- a-InGaZnO$_{4}$ (low density, 4.75 g/cc), 96 O atoms, defect-free, melt-quenched sample 7: r2SCAN meta-GGA (remark: not checked against measurements; a learned potential made the glass) mean initial-state O 1s binding-energy shift (of the 6 bonded to 2 In and 2 Zn, relative to the mean of all) 0.25 eV, mean initial-state O 1s binding-energy shift (of the 7 bonded to 1 In and 2 Ga, relative to the mean of all) 0.07 eV, mean initial-state O 1s binding-energy shift (of the 18 bonded to 1 In, 1 Ga and 1 Zn, relative to the mean of all) -0.10 eV, mean initial-state O 1s binding-energy shift (of the 6 bonded to 1 In, 1 Ga and 2 Zn, relative to the mean of all) 0.14 eV, mean initial-state O 1s binding-energy shift (of the 3 bonded to 1 In and 2 Zn, relative to the mean of all) -0.44 eV